- oxygen vacancy near the interface between Al2O3 and As-terminated GaAs(001), 2.2 Å into the amorphous Al2O3 from interface 1, the upper As-terminated (001) face of GaAs against Al2O3, at a site bonded to 4 Al: TASK (remark: one site in one model; a nearby site is lower; a lower state of another sort isn't counted; includes a wider rearrangement of the stack; not converged with the cell's size; a lower structure may be missing; the same calculation in HSE06 missed its lab check) Fermi level position above the GaAs VBM where the stable charge state changes between +2 and 0 0.33 eV